Calculations on Hf-site Ta (Ta<sub>Hf</sub>) in HfMg<sub>2</sub>N<sub>4</sub>Ti (P2/m, No. 10) (1 in 4) with r2SCAN meta-GGA yield a lattice constant a of 5.349 Å, a cell parameter along the b axis of 3.085 Å, a lattice parameter c of 5.332 Å, an avg. dopant–NN distance (6 neighbors) of 2.113 Å and a relative change in volume per atom of -0.905 %.

With DFT (PBEsol), we obtain for the (100) surface of BaPd<sub>2</sub>SbSn (P4/nmm, No. 129) (9.3 Å film) an electron work function of 3.87 eV.

With HSE06 hybrid DFT, we obtain for Ir-site Zn (Zn<sub>Ir</sub>) in Ir<sub>3</sub>Nb (Pm-3m, No. 221) (1 in 24) a density of states within about 0.4 eV of the Fermi energy of 0.282 states/eV per atom.

Calculations on the (100) surface of Pb3Sn2Se2Te3 (C2/m) (19.1 Å film) with SCAN (remark: doubtful: it includes the strain energy of another functional's geometry) yield a surface energy σ of 0.35 J m-2.